Q: What does GGA-PBEsol give for FeCo3Al2 (space group P4/mmm, No. 123)?
A: The frequency of the lowest Γ-point optical mode (negative values denote imaginary frequencies) is 158.7 1/cm.

Q: What does r²SCAN give for Cr5Au3 (space group P4/mmm, No. 123) (remark: doubtful: it relaxed to a cell whose proportions differ from the given one's by over 8%)?
A: The frequency of the lowest Γ-point optical mode (negative values denote imaginary frequencies) is 61.64 1/cm.

Task: estimate the GGA-PBEsol result for manganese sulfate (space group Cmcm, No. 63) (under biaxial strain of -1.2% in the (001) plane).
Answer: frequency of the lowest Γ-point optical mode (negative values denote imaginary frequencies) 80.47 1/cm

Q: What does HSE06+D3(BJ) give for C26H28N4O2 (space group P21/c) (at 0.5 GPa) (remark: doubtful: the cell isn't fully relaxed)?
A: The frequency of the lowest Γ-point optical mode (negative values denote imaginary frequencies) is 30.02 1/cm.

Task: estimate the HSE result for Ta3Mo2CN4 (space group P3m1, No. 156).
Answer: frequency of the lowest Γ-point optical mode (negative values denote imaginary frequencies) 87.11 1/cm

Task: estimate the PET-OMat-S+D3(BJ) (machine-learned potential) result for C8H10N2O3 (space group Cc, No. 9) (remark: doubtful: it relaxed to a cell whose proportions differ from the given one's by over 8%).
Answer: frequency of the lowest Γ-point optical mode (negative values denote imaginary frequencies) 51.61 1/cm

Q: What does GGA-PBEsol give for Sc3CoAl3Ge2 (space group P-62m, No. 189)?
A: The frequency of the lowest Γ-point optical mode (negative values denote imaginary frequencies) is 168.3 1/cm.

Task: estimate the PBEsol0 result for Sc2Al2GaN5 (space group R-3m, No. 166).
Answer: frequency of the lowest Γ-point optical mode (negative values denote imaginary frequencies) 123.8 1/cm

Task: estimate the MACE-MPA-0 (machine-learned potential) result for gamma-titanium aluminide (under uniaxial strain of +1.5% in the [110] direction).
Answer: frequency of the lowest Γ-point optical mode (negative values denote imaginary frequencies) 223.0 1/cm

Q: What does GGA-PBEsol give for GaAl4Sb2As3 (space group I-4m2, No. 119)?
A: The frequency of the lowest Γ-point optical mode (negative values denote imaginary frequencies) is 48.01 1/cm.

Task: estimate the MACE-MPA-0 (machine-learned potential) result for La2FeAlO6 (space group C2/m, No. 12).
Answer: frequency of the lowest Γ-point optical mode (negative values denote imaginary frequencies) 58.70 1/cm

Task: estimate the GFN1-xTB (tight binding) result for Ga2Al3As5 (space group Cm).
Answer: frequency of the lowest Γ-point optical mode (negative values denote imaginary frequencies) 54.20 1/cm

Task: estimate the PET-MAD-S 1.6 (machine-learned potential) result for LaMgHfAs3 (space group P2_1/m, No. 11).
Answer: frequency of the lowest Γ-point optical mode (negative values denote imaginary frequencies) 42.71 1/cm

Task: estimate the GGA-PBEsol result for CoCuAgAl3 (space group I4/mmm).
Answer: frequency of the lowest Γ-point optical mode (negative values denote imaginary frequencies) 77.85 1/cm

Q: What does PET-OMat-S (machine-learned potential) give for ZrVCu2Ge4 (space group P4mm, No. 99)?
A: The frequency of the lowest Γ-point optical mode (negative values denote imaginary frequencies) is 91.86 1/cm.

Q: What does rVV10 give for ZrTi4O10 (space group P-3m1)?
A: The frequency of the lowest Γ-point optical mode (negative values denote imaginary frequencies) is -108.3 1/cm.

Q: What does PET-MAD-S 1.6 (machine-learned potential) give for Mg5Ag6Al (space group Immm, No. 71)?
A: The frequency of the lowest Γ-point optical mode (negative values denote imaginary frequencies) is 44.88 1/cm.

Q: What does PET-OMat-S+D3(BJ) (machine-learned potential) give for Au2HgSiS2Se2 (space group Fmm2, No. 42)?
A: The frequency of the lowest Γ-point optical mode (negative values denote imaginary frequencies) is -34.70 1/cm.

Q: What does PET-OMat-S (machine-learned potential) give for In4SbAs3Ge4S4 (space group R3m, No. 160)?
A: The frequency of the lowest Γ-point optical mode (negative values denote imaginary frequencies) is -64.63 1/cm.

Task: estimate the MACE-MPA-0 (machine-learned potential) result for In5PAs4 (space group Imm2).
Answer: frequency of the lowest Γ-point optical mode (negative values denote imaginary frequencies) 42.85 1/cm

Task: estimate the rev-vdW-DF2 result for TiPt2Al (space group P4/mmm) (-3% biaxial strain in the (001) plane).
Answer: frequency of the lowest Γ-point optical mode (negative values denote imaginary frequencies) 76.19 1/cm

Task: estimate the MACE-MPA-0 (machine-learned potential) result for Sc2GeSe4 (space group C2/m).
Answer: frequency of the lowest Γ-point optical mode (negative values denote imaginary frequencies) 53.82 1/cm

Task: estimate the MACE-MPA-0 (machine-learned potential) result for Ca2LaYIn4Si4 (space group C2/m, No. 12).
Answer: frequency of the lowest Γ-point optical mode (negative values denote imaginary frequencies) 17.47 1/cm

Task: estimate the GGA-PBEsol result for magnesium boron nitride (space group P4/mmm, No. 123) (under biaxial strain of -0.75% in the (100) plane).
Answer: frequency of the lowest Γ-point optical mode (negative values denote imaginary frequencies) 143.7 1/cm